Simulation summary

r²SCAN-D4/SMD//B3LYP-D4 with no outer waters gives the aqueous conversion of [Sc(C2O4)(OH)(H2O)4] (pentagonal bipyramidal, singlet, ligand bound by 2 carboxyl O) to [Sc(C2O4)(OH)(H2O)3] (octahedral, singlet, ligand bound by 2 carboxyl O) (balanced by liquid water; ligand, in any protonation state: oxalate) (remark: not checked against measurements) a standard Gibbs energy change at 25 °C of -3.6 kJ/mol.
RPBE//r²SCAN+rVV10 predicts that the removal of one surface atom as H2O(g) on HCl/hydroxylated m-ZrO2(001), θ(HCl) = 7.5 nm⁻², bridging OH before adsorption 7.5 nm⁻² (1.07 nm² cell) (remark: not checked against measurements; a rebuilt layer, which a real surface needn't reach; an upper bound) has a removal energy (at the easiest site found, with any ligands taken from the surface) of 0.76 eV.
r²SCAN gives a Zn atom (bonded to 4 O at 1.90 to 2.02 Å) in amorphous multicomponent oxide with In, Ga and Zn cations in a mole ratio of 1:3:6 (defect-free, quenched sample 7) (remark: such values missed their lab check; a learned potential made the glass) a quadrupole coupling C_Q of ⁶⁷Zn of -15.5 MHz and a field-gradient asymmetry η of 0.56.
r²SCAN+rVV10//rev-vdW-DF2 predicts that NiI2 surface species on a Ni2Al3(10-11) slab with aluminum termination (remark: the same calculation in rev-vdW-DF2 missed its lab check on binding energies) has a harmonic free energy of adsorption at 10 Pa (200 °C) of -4.16 eV, a harmonic free energy of adsorption at 10 Pa (300 °C) of -3.88 eV and a harmonic free energy of adsorption at 10 Pa (400 °C) of -3.61 eV.
r²SCAN on r²SCAN+rVV10 geometries gives one Cl2 molecule in non-crystalline SiO2 with 1 mol of OH per 6 mol of Si (simulation cell Si36O75H6) (at one cell's bottleneck, in a ring of 10 Si and 10 O atoms, centred 1.65 Å from the nearest atom of the undisturbed glass, closest contact Cl to H 2.58 Å) (remark: not checked against measurements; the glass is a bond-switching model) a barrier to permeation (highest point of the easiest path through the glass, relative to the free gas) of 1.68 eV and a barrier to diffusion (highest point of the easiest path through the glass, relative to the lowest site) of 1.89 eV.
PBEsol (partly with r²SCAN force constants) + T-matrix and Boltzmann transport predicts that the point defect As(Al) in AlN (charge -1, 1 unpaired electron, no free-carrier scattering, 1e20 defects/cm³) (remark: the same calculation in r2SCAN missed its lab check on dopants that give free carriers; the defect's scattering is probably a little low; leaves out scattering by the defect's spin or reorientation; from a small supercell, whose images affect the defect strongly) has a lattice thermal conductivity at 300 K (perpendicular to c) of 93.3 W/(m K) and a lattice thermal conductivity at 300 K (along c) of 94.6 W/(m K).
rev-vdW-DF2 predicts that the band of the antisymmetric N-H stretch of NH2 bonded to Hf (the higher in wavenumber of 2 such; one mode per cell) at the reacting site after the step N-H* + N-Hf(NH2)3* → (N)2Hf(NH2)2* + NH3 (earlier: HfCl4 binds at N-H and loses Cl as HCl, then NH3 replaces the grafted group's Cl with NH2, releasing HCl (three times)) on β-Si3N4(0001) (NH2: 6.0 nm⁻², NH: 6.0 nm⁻²) (1.5 nm² cell) (remark: the product may have lower forms) has a mean length of the stretching bonds of 1.020 Å.
TASK on r²SCAN+rVV10 geometries gives the CoSi2(001)/Pca2_1-Hf0.5Zr0.5O2(001)/CoSi2(001) junction in short circuit with Si termination of both electrodes (8 cation planes thick, ordered alloy, fluorite-type CoSi2 strained to fit the film, abrupt single-domain model, polarization counted from cubic fluorite, with 1/2 O removed and 1/2 F added for each outermost cation at its top interface) (remark: not checked against measurements; the electrode is strained by up to 5.1%) a difference between the polarities in the two interfaces' mean electron barrier (polarized up minus down) of 0.43 eV.
r²SCAN predicts that Pd at the Σ3 (112)[1-10] symmetric tilt grain boundary in fcc Rh (substituting on the most open Rh site, one solute atom per 0.71 nm²) (remark: this method missed its lab check) has a segregation energy from a substitutional site in bulk Rh (negative if bound) of -0.19 eV.
B3LYP-D4/C-PCM predicts that the aqueous cleavage of the Si-Si bond of Si(OH)3-Si(SiH3)2GeH3 (a cluster model of SiGe) by HF2⁻ (3 further explicit waters, etchant at 1 mol/L, associative path) (remark: this method missed its lab check) has a Gibbs energy rise at 25 °C (between the two points that set ωB97M-V's barrier) of 51.2 kJ/mol.
r²SCAN predicts that the V(O)–Al(La) pair in hexagonal La2O3 (P-3m1) (charge 0, on the O site with 4 La at 2.37 to 2.45 Å, atom: O with 5 La at 2.38 to 2.87 Å, 3.4 Å from the defect) has a Bader charge of O (ground state) of -1.41 e and a change in the Bader charge of O (from the perfect crystal) of 0.03 e.
LDA on r²SCAN+rVV10 geometries gives a freestanding (100)-oriented ZrO2 thin film 6 cation layers thick, cut from the ferroelectric orthorhombic Pca2_1 phase (polar axis c, 1×2 cell, bare, doped with 1 Ba for Zr and 1 O vacancy per 51 Å² cell, dopants in the outermost cation layer) (remark: not checked against measurements; the doped film is only metastable) a solution energy (taking up rock-salt BaO and giving off monoclinic ZrO2) of -1.478 eV per Ba and a change on doping in the vacuum-level step (face near the dopants minus far face) of -1.67 eV.
r²SCAN predicts that an O atom (bonded to 3 In and 1 Zn; 3.70 Å from the defect) at an O vacancy holding one H (charge +1; as H on metal; the missing O was bonded to 3 In and 1 Ga; nearest metals In at 2.3 Å, In at 2.4 Å, Ga at 2.4 Å, In at 2.5 Å and Ga at 2.8 Å) in amorphous multicomponent oxide with In, Ga and Zn cations in a mole ratio of 2:3:1 (remark: not checked against measurements; a learned potential made the glass; without the cell's charged background, about 0.2 eV higher per unit of positive charge; with the core hole its sign may differ) has an initial-state O 1s binding-energy shift (relative to its element's mean in the defect-free film) of 0.31 eV and an initial-state O 1s binding-energy shift (relative to the same atom without the defect) of -0.02 eV.
HISS gives V_Si near the interface of HfO2-capped SiO2 on Si0.5Ge0.5(001) strained to Si (7.4 Å into the Si0.5Ge0.5 from interface 1, the upper (001) face of Si0.5Ge0.5 against SiO2, at a site bonded to 4 Si) (remark: one site in one model; a metastable level in HSE06; a nearby site is lower; a lower state of another sort isn't counted; not converged with the cell's size; the same calculation in HSE06 missed its lab check) a transition level above valence band of Si0.5Ge0.5 (0/-1) of 0.32 eV.
HSE06-D3(BJ)//r²SCAN+rVV10 predicts that the reaction N (adatom) + Sb (top layer) → N (top layer) + Sb (adatom) (incorporation of an adatom) on clean Sb-terminated Si(001)-(2×1) (2.36 nm² cell) (remark: not checked against measurements; includes a rearrangement of the surface) has an incorporation energy (negative if favourable) of -2.20 eV.
r²SCAN+rVV10 gives a single Ag adatom at a close-packed step of Al(100) a distance to the nearest Al atom (at the step's foot) of 2.60 Å and a magnitude of its Hirshfeld spin moment (at the step's foot) of 0.00 μB.
HSE predicts that the Ca(Ga)–Be(Ga) pair in β-Ga2O3 (C2/m) (charge -1, spin 1/2, on the Ga site with 4 O at a mean 1.84 Å and the Ga site with 6 O at a mean 2.00 Å, about C1 symmetry, nucleus: O with 1 Be at 1.63 Å and 2 Ga at 1.84 to 1.93 Å, 2.41 Å from the atom with the most spin) has an isotropic ¹⁷O hyperfine coupling a of -19.6 MHz, an axial ¹⁷O hyperfine coupling b (A∥ = a + 2b) of -18.1 MHz, a quadrupole coupling eQVzz/h of ¹⁷O of 4.76 MHz, a field-gradient asymmetry η of 0.42, a net spin on the atom (in its Voronoi cell) of 0.103 electrons and a net s spin on the atom (in its PAW sphere) of 0.003 electrons.
binary-encounter-Bethe (BEB) theory on G0W0 levels//ωB97X-D3(BJ) predicts that gaseous TeMeBr (name: bromo(methyl)tellurium) (remark: not checked against measurements) has an electron-impact ionization rate coefficient (Maxwellian electrons, kT = 2 eV) of 8.8e-16 m³/s, an electron-impact ionization rate coefficient (Maxwellian electrons, kT = 3 eV) of 5.4e-15 m³/s, an electron-impact ionization rate coefficient (Maxwellian electrons, kT = 5 eV) of 2.8e-14 m³/s and an electron-impact ionization rate coefficient (Maxwellian electrons, kT = 10 eV) of 1.2e-13 m³/s.
r²SCAN+rVV10//rev-vdW-DF2 predicts that the reaction Ir(C2H4)2(acac)* + O* → Ir(CH3C(O)CC(CH3)O)(C2H4)2* + OH* on Ir(211) precovered with 7.7 O per nm² (1.82 nm² cell, acac: acetylacetonate) (remark: the same calculation in rev-vdW-DF2 missed its lab check on clean surfaces' barriers; the barrier may be too high, as the path starts above the reactants' lowest state; the clean surface's cell may differ in width; it binds differently on the clean surface) has an energy of the transition state less that on the clean surface, both relative to the gas of 3.03 eV.
DD-PBE0 on HSE06 geometries gives the point defect Co(Ge) in Ge (at the measured lattice, charge -2, spin 3/2, about Td symmetry, nucleus: Ge with 4 Ge at 2.45 to 2.46 Å, 8.01 Å from the atom with the most spin, mean of 12 alike) a net spin on the atom (in its Voronoi cell) of 0.009 electrons.
PBE0-D4//rev-vdW-DF2 gives gaseous GaC8ClH19N in the saturated vapor over solid Ga2(NEt2)2(tBu)2Cl2 (molecular crystal, space group P-1, 1 formula unit per primitive cell) (remark: the same calculation in rev-vdW-DF2 missed its lab check on differences between like compounds; melting and decomposition are ignored; this method overstates metal-organics' vapor pressures, on average over tenfold; a very soft mode may overstate the entropy and pressure) a mole fraction (at the temperature where the vapor pressure is 1 Torr) of 1.8e-05.
r²SCAN gives a Ga atom (bonded to 4 O; 3.21 Å from the defect) at an O vacancy (charge +2; the missing O was bonded to 2 Ga and 2 Zn; nearest metals Ga at 2.2 Å, Zn at 2.4 Å, Zn at 2.5 Å, Ga at 2.6 Å and Ga at 3.2 Å) in a-Ga-Zn-O (cation ratio Ga:Zn = 1:1) (remark: not checked against measurements; a learned potential made the glass; without the cell's charged background, about 0.2 eV higher per unit of positive charge; with the core hole its sign may differ) an initial-state Ga 1s binding-energy shift (relative to its element's mean in the defect-free film) of -0.01 eV and an initial-state Ga 1s binding-energy shift (relative to the same atom without the defect) of 0.34 eV.
HSE06 on r²SCAN geometries gives an O atom (bonded to 1 Ga and 3 Zn; 2.93 Å from the defect) at an O vacancy holding one H (charge -1; as H on metal; the missing O was bonded to 1 Ga and 2 Zn; nearest metals Zn at 1.4 Å, Ga at 1.6 Å, Zn at 2.3 Å, Zn at 3.2 Å and Zn at 3.3 Å) in a-Ga-Zn-O (cation ratio Ga:Zn = 1:2) (remark: such values missed their lab check; a learned potential made the glass; metals trap two of the electrons, and in HSE06 such forms are almost never as stable as charge +1) a quadrupole coupling C_Q of ¹⁷O of -2.74 MHz.
HISS predicts that a Ge3≡Ge• dangling bond near the HfO2/Ge(001) interface (0.7 Å into the Ge from interface 2, the lower (001) face of Ge against HfO2, total charge 0, reaction: Ge-H + HF → Ge-F + H2) (remark: one path at one site in one model; an end point may not be fully relaxed; the path dips below its start; not checked against measurements) has an energy of the initial state relative to the neutral passivated site alone and HF in the gas of -0.62 eV.
r²SCAN on HSE06 geometries gives the V(Al)–Hf(Al) pair in theta-Al2O3 (charge +1, spin 3/2, on the Al site with 4 O at a mean 1.77 Å and the Al site with 4 O at a mean 1.77 Å, about Cs symmetry, nucleus: Al with 6 O at 1.81 to 2.01 Å, 3.51 Å from the atom with the most spin) (remark: the ground state is unsure; the isotropic part lacks core polarization) an isotropic ²⁷Al hyperfine coupling a of -7.56 MHz and an axial ²⁷Al hyperfine coupling b (A∥ = a + 2b) of 0.41 MHz.
r²SCAN predicts that an O atom (bonded to 2 In and 1 Ga at 1.90 to 2.14 Å) in a-In-Ga-O (cation ratio In:Ga = 1:1) (defect-free, quenched sample 6) (remark: such values missed their lab check; a learned potential made the glass) has a quadrupole coupling C_Q of ¹⁷O of 5.96 MHz and a field-gradient asymmetry η of 0.49.
r²SCAN predicts that a Ga atom (bonded to 4 O at 1.82 to 1.89 Å) in a-In-Ga-O (cation ratio In:Ga = 1:2) (defect-free, quenched sample 6) (remark: such values missed their lab check; a learned potential made the glass) has a quadrupole coupling C_Q of ⁷¹Ga of 23.7 MHz and a field-gradient asymmetry η of 0.87.
HSE predicts that the point defect Au(i) in wurtzite BeO (P6_3mc) (remark: a lower state may be missing; spin-orbit coupling matters here, and is left out; the carriers may be the host's own; less sure for a partly filled d or f shell; a charge may not be stable; the host's gap may be too narrow; this method missed its lab check) has a transition level above valence band (+4/+3) of 0.03 eV, a transition level below conduction band (+4/+3) of 9.54 eV, a transition level above valence band (+1/0) of 5.88 eV, a transition level below conduction band (+1/0) of 3.68 eV, a transition level above valence band (0/-1) of 5.89 eV and a transition level below conduction band (0/-1) of 3.68 eV.
ωB97M-V/SMD//B3LYP-D4 gives NH2O⁻ attack on the germanium model cluster GeH(GeH3)2-H in water with cleavage of the Ge–H bond (3 further explicit waters, etchant at 1 mol/L, associative path) (remark: this method missed its lab check) a Gibbs energy of the reactant complex relative to the separated reactants (25 °C) of 21.7 kJ/mol, a Gibbs energy of the intermediate relative to the separated reactants (adduct, 25 °C) of 65.3 kJ/mol, a Gibbs energy of the second transition state relative to the separated reactants (Ge-H breaks and 2 H transfers, 25 °C) of 121.2 kJ/mol and a Gibbs energy of the product complex relative to the separated reactants (25 °C) of 25.1 kJ/mol.
HSE gives C_Si near the interface of SiO2 on polar 4H-SiC faces, structure model 3 (4.7 Å into the amorphous SiO2 from interface 1, the Si face, (0001), of 4H-SiC against SiO2, at a site bonded to 4 O, Fermi level at the VBM of 4H-SiC, against graphite and Si) (remark: one site in one model; not checked against measurements) a formation energy (charge 0) of 7.63 eV.
CCSD(T)//ωB97X-D3(BJ) gives the gas-phase ion-pair formation e⁻ + Sc(SMe)3 → Sc(SMe)2⁺ + SMe⁻ + e⁻ (remark: not checked against measurements) a thermochemical threshold energy at 0 K of 8.14 eV.
HSE predicts that Y on Sn's site in rutile SnO2 (P42/mnm) (net spin 2 μB at charge +1 and 1 μB at charge 0) (remark: such energies were too low in their lab check) has a vertical emission energy if radiative (electron capture at charge +1) of 1.27 eV and a vertical photoionization energy (hole release from charge +1) of 1.59 eV.